Calculated properties

When an O atom (bonded to 3 Ga; 3.62 Å from the defect) at an O vacancy holding one H (charge -1; as H on metal; the missing O was bonded to 1 In and 2 Ga; nearest metals Ga at 1.7 Å, Ga at 1.8 Å, In at 2.4 Å, Zn at 2.8 Å and Zn at 3.2 Å) in non-crystalline InGaZnO4 is calculated with DFT-r2SCAN (remark: such values missed their lab check; a learned potential made the glass; metals trap two of the electrons, and in HSE06 such forms are almost never as stable as charge +1), the C_Q (e²qQ/h) of ¹⁷O is 5.07 MHz and the electric field gradient asymmetry parameter is 0.32.

When an O atom (bonded to 3 In and 1 Zn; 3.67 Å from the defect) at an O vacancy holding one H (charge -1; as H on metal; the missing O was bonded to 3 In; nearest metals In at 1.7 Å, In at 2.0 Å, In at 2.3 Å, In at 2.9 Å and Zn at 3.4 Å) in amorphous In-Zn oxide (In:Zn = 5:1) is calculated with DFT-r2SCAN (remark: such values missed their lab check; a learned potential made the glass; the structure isn't a minimum in HSE06; it may ionize in a larger cell; metals trap two of the electrons, and in HSE06 such forms are almost never as stable as charge +1; the sign means little, as η is near 1), the C_Q (e²qQ/h) of ¹⁷O is -2.07 MHz and the electric field gradient asymmetry parameter is 0.92.

We ran LAK on r2SCAN geometries on an O atom (bonded to 1 In and 2 Ga at 1.84 to 2.12 Å) in non-crystalline In–Ga–Zn oxide with [In]:[Ga]:[Zn] = 3:2:1 (quenched sample no. 7, free of defects) (remark: such values missed their lab check; a learned potential made the glass) and found that its C_Q (e²qQ/h) of ¹⁷O is 4.15 MHz.

When an O atom (bonded to 1 Ga and 3 Zn; 3.79 Å from the defect) at an O vacancy holding one H (charge +1; as H on metal; the missing O was bonded to 1 Ga and 2 Zn; nearest metals Ga at 1.7 Å, Zn at 1.9 Å, Zn at 3.3 Å, Zn at 3.3 Å and Ga at 3.3 Å) in amorphous Ga-Zn mixed oxide with a molar Ga-to-Zn ratio of 1:2 is calculated with DFT-r2SCAN (remark: such values missed their lab check; a learned potential made the glass), the C_Q (e²qQ/h) of ¹⁷O is -2.31 MHz and the electric field gradient asymmetry parameter is 0.35.

We ran LAK on r2SCAN geometries on an O atom (bonded to 4 In; 3.80 Å from the defect) at interstitial H (charge -1; as H on metal; nearest metals In at 1.9 Å, In at 2.1 Å, In at 2.9 Å, In at 3.3 Å and In at 3.4 Å) in amorphous In2O3 (remark: such values missed their lab check; a learned potential made the glass; usually not the lowest form at this charge) and found that its C_Q (e²qQ/h) of ¹⁷O is 2.12 MHz.

We ran LAK on r2SCAN geometries on an O atom (bonded to 4 In at 2.07 to 2.33 Å) in amorphous In-Zn mixed oxide with a molar In-to-Zn ratio of 2:1 (quenched sample no. 6, free of defects) (remark: such values missed their lab check; a learned potential made the glass) and found that its C_Q (e²qQ/h) of ¹⁷O is -2.45 MHz.

When an O atom (bonded to 1 In and 2 Ga at 1.85 to 2.23 Å) in amorphous In-Ga mixed oxide with a molar In-to-Ga ratio of 1:2 (quenched sample no. 7, free of defects) is calculated with r2SCAN with semicore states (remark: such values missed their lab check; a learned potential made the glass), the C_Q (e²qQ/h) of ¹⁷O is -5.13 MHz.

When an O atom (bonded to 1 In and 3 Zn; 3.49 Å from the defect) at interstitial H (charge +1; as a hydroxyl; nearest metals Zn at 2.3 Å, Zn at 2.4 Å, Ga at 2.8 Å, Zn at 3.1 Å and Ga at 3.2 Å) in amorphous In-Ga-Zn oxide (In:Ga:Zn = 1:1:2) is calculated with LAK on r2SCAN geometries (remark: such values missed their lab check; a learned potential made the glass), the C_Q (e²qQ/h) of ¹⁷O is 2.04 MHz.

We ran DFT-r2SCAN on an O atom (bonded to 3 In and 1 Ga; 2.78 Å from the defect) at an O vacancy holding one H (charge +1; as H on metal; the missing O was bonded to 2 In and 1 Ga; nearest metals Ga at 1.9 Å, In at 2.1 Å, In at 2.4 Å, Ga at 3.0 Å and In at 3.1 Å) in amorphous In-Ga oxide (In:Ga = 2:1) (remark: such values missed their lab check; a learned potential made the glass) and found that its C_Q (e²qQ/h) of ¹⁷O is 2.45 MHz and its electric field gradient asymmetry parameter is 0.59.

We ran DFT-r2SCAN on an O atom (bonded to 1 Ga and 3 Zn; 3.36 Å from the defect) at interstitial H (charge -1; as H on metal; nearest metals Zn at 1.6 Å, Zn at 1.7 Å, Zn at 2.8 Å, Zn at 2.8 Å and Ga at 2.9 Å) in amorphous In-Ga-Zn oxide (In:Ga:Zn = 1:3:6) (remark: such values missed their lab check; a learned potential made the glass; usually not the lowest form at this charge; includes a lasting rearrangement of the glass) and found that its C_Q (e²qQ/h) of ¹⁷O is 1.87 MHz and its electric field gradient asymmetry parameter is 0.78.

We ran DFT-r2SCAN on an O atom (bonded to 1 In, 1 Ga and 2 Zn; 3.13 Å from the defect) at interstitial H (charge -1; as a hydroxyl; nearest metals Ga at 2.4 Å, Ga at 2.6 Å, Zn at 2.7 Å, Ga at 2.8 Å and In at 3.0 Å) in amorphous In-Ga-Zn oxide (In:Ga:Zn = 1:4:1) (remark: such values missed their lab check; a learned potential made the glass; it may ionize in a larger cell; metals trap two of the electrons, and in HSE06 such forms are almost never as stable as charge +1) and found that its C_Q (e²qQ/h) of ¹⁷O is 2.26 MHz and its electric field gradient asymmetry parameter is 0.71.

When an O atom (bonded to 1 Ga and 2 Zn; to 2 Ga and 2 Zn without the defect; 3.56 Å from the defect) at an O vacancy (charge +2; the missing O was bonded to 1 In, 1 Ga and 1 Zn; nearest metals Zn at 2.7 Å, Zn at 2.7 Å, Ga at 2.8 Å, In at 3.1 Å and Ga at 3.6 Å) in non-crystalline In–Ga–Zn oxide with [In]:[Ga]:[Zn] = 2:1:2 is calculated with HSE06 on r2SCAN geometries (remark: such values missed their lab check; a learned potential made the glass; includes a lasting rearrangement of the glass), the C_Q (e²qQ/h) of ¹⁷O is 4.25 MHz.

We ran DFT-r2SCAN on an O atom (bonded to 2 In and 2 Zn; 3.07 Å from the defect) at an O vacancy with one H 3.6 Å away (charge -1; as H on metal; the missing O was bonded to 3 In and 1 Zn; the metals nearest to the vacant site are In at 1.7 Å, In at 2.0 Å, In at 2.3 Å, In at 3.5 Å and In at 3.9 Å) in non-crystalline In–Ga–Zn oxide with [In]:[Ga]:[Zn] = 10:1:1 (remark: such values missed their lab check; a learned potential made the glass; it may ionize in a larger cell; metals trap two of the electrons, and in HSE06 such forms are almost never as stable as charge +1) and found that its C_Q (e²qQ/h) of ¹⁷O is 1.09 MHz and its electric field gradient asymmetry parameter is 0.82.

We ran DFT-r2SCAN on an O atom (bonded to 2 In and 2 Zn; 3.70 Å from the defect) at interstitial H (charge +1; as a hydroxyl; nearest metals Zn at 2.4 Å, Zn at 2.5 Å, Zn at 2.5 Å, Zn at 2.7 Å and In at 3.2 Å) in non-crystalline In–Ga–Zn oxide with [In]:[Ga]:[Zn] = 1:1:4 (remark: such values missed their lab check; a learned potential made the glass) and found that its C_Q (e²qQ/h) of ¹⁷O is -2.75 MHz and its electric field gradient asymmetry parameter is 0.78.

We ran HSE06 on r2SCAN geometries on an O atom (bonded to 3 Ga; 2.94 Å from the defect) at interstitial H (charge -1; as a hydroxyl; nearest metals Ga at 2.4 Å, Ga at 2.5 Å, Ga at 2.7 Å, Ga at 2.9 Å and Ga at 3.2 Å) in non-crystalline Ga2O3 (remark: such values missed their lab check; a learned potential made the glass; metals trap two of the electrons; includes a lasting rearrangement of the glass) and found that its C_Q (e²qQ/h) of ¹⁷O is 6.39 MHz.

We ran HSE06 on r2SCAN geometries on an O atom (bonded to 1 Ga and 2 Zn; 3.64 Å from the defect) at interstitial H (charge +1; as a hydroxyl; nearest metals Zn at 2.3 Å, Zn at 2.4 Å, Zn at 2.4 Å, Ga at 2.6 Å and Zn at 3.1 Å) in amorphous Ga-Zn oxide (Ga:Zn = 1:5) (remark: such values missed their lab check; a learned potential made the glass; includes a lasting rearrangement of the glass) and found that its C_Q (e²qQ/h) of ¹⁷O is 4.86 MHz.